First-principles data

Calculations on Co3InSi6 in R-3m, #166 with GGA-PBE yield a total magnetic moment per atom of 0.00 μB per atom.

Calculations on 1T-PtSe2 in P-3m1 (+3% biaxial strain in the (0001) plane) with LDA (remark: without LO-TO splitting) yield a highest phonon wavenumber at q = 0 (without LO–TO splitting) of 216 cm^-1.

With r²SCAN, we obtain for Rb3MgNi2F9 in P63/mmc, #194 a max. atomic spin moment m_s of 1.760 Bohr magnetons.

Calculations on YLuAl2O6 in P-3m1 (+2.4% uniaxial strain along [0001]) with r²SCAN yield an orientationally averaged effective hole mass (harmonic average) of 1.308 m0, a strain-induced change in total energy of 3.536 meV/atom and a longitudinal stress in uniaxial tension (+) or compression (−) of 4.300 GPa.